{"compound": "AlN(10-10) (clean surface)", "system": "O atom (in O2; bonded to O, and to Al of the surface; one of 2 alike) of reacted H2O2 (split into O2 (on Al) and 2 × H (on N)), surface concentration Γ = 1.08 nm⁻²", "method": "PBEsol ΔSCF on r²SCAN+rVV10 geometries", "remark": "not checked against measurements; other products may be lower; less sure, as electrons probably drifted into a level that the hole pulls down", "O 1s core-electron binding energy shift (ΔCEBE) from the O with bonded neighbours H and O in H2O2 vapour [eV]": -5.29}
{"compound": "amorphous In-Ga oxide (In:Ga = 2:1)", "system": "O atom (neighbours Ga at 1.87 Å (which has 5 O), Ga at 1.99 Å (5 O), In at 2.08 Å (6 O); 2.54 Å from the defect) at interstitial H (charge -1; as H on metal; nearest metals In at 1.9 Å, In at 1.9 Å, Ga at 2.5 Å, Ga at 2.6 Å and In at 3.2 Å)", "method": "HSE06 ΔSCF on r²SCAN geometries", "remark": "not checked against measurements; a learned potential made the glass; usually not the lowest form at this charge; includes a lasting rearrangement of the glass; without the cell's charged background, about 0.2 eV higher per unit of positive charge", "XPS chemical shift ΔEb of the O 1s level relative to its mean in the defect-free film [eV]": -0.52}